First-principles data

formula; space group; system; functional; result
Bi2Te3-type In2Te3; R-3m; Cu substituting for In, 1 in 14; r2SCAN+D3(BJ); density of states within about 0.4 eV of the Fermi energy 0.403 states/eV per atom
LaNiN; #131; Cl_N center, 1 out of 8; MS-PBEl; density of states within about 0.4 eV of the Fermi energy 0.447 states/eV per atom
Sn3Si4C3; #1; -; LDA; density of states within about 0.4 eV of the Fermi energy 0.189 states/eV per atom
MgPd2Ga; #194; Pd_Ga× center, 32 atoms/cell; TM; density of states within about 0.4 eV of the Fermi energy 0.404 states/eV per atom
Y3Ge4; #63; -; LDA; density of states within about 0.4 eV of the Fermi energy 0.346 states/eV per atom
NiAs-type PtSn; #194; Na_Sn center, 1 out of 16; r²SCAN; density of states within about 0.4 eV of the Fermi energy 0.338 states/eV per atom
NbPt7; #12; Nb_Pt× center (next to 2 Nb and 10 Pt), 32 atoms/cell; r2SCAN+SOC; density of states within about 0.4 eV of the Fermi energy 0.712 states/eV per atom
La3PSe2; #71; V_P× center, 30 atoms/cell; TASK; density of states within about 0.4 eV of the Fermi energy 0.467 states/eV per atom
ZnV2O4; #156; O_i× center, 42 atoms/cell; PBEsol+SOC; "density of states within about 0.4 eV of the Fermi energy 0.527 states/eV per atom; net magnetic moment of the simulation cell (spin only) 19.99 μ_B; largest atomic spin magnetic moment 1.857 μ_B; maximum on-site orbital magnetic moment (absolute value) 0.045 μ_B"
MnFe5Ni6; #123; Co_Ni center (site 1 of 3), doped with 16.7% cobalt; WC; "density of states within about 0.4 eV of the Fermi energy 0.966 states/eV per atom; spin polarisation in the vicinity of the Fermi level -50.60 %; net magnetic moment of the simulation cell (spin only) 22.08 μ_B; largest atomic spin magnetic moment 3.370 μ_B"
Sc2IrCo; #123; Mg_Sc center, 1 out of 16; r²SCAN; "density of states within about 0.4 eV of the Fermi energy 0.451 states/eV per atom; spin polarisation in the vicinity of the Fermi level -13.19 %; net magnetic moment of the simulation cell (spin only) 2.612 μ_B; largest atomic spin magnetic moment 1.211 μ_B"
HfNi2Si2; #139; Ru_Hf center, 1 out of 5; LDA; density of states within about 0.4 eV of the Fermi energy 0.523 states/eV per atom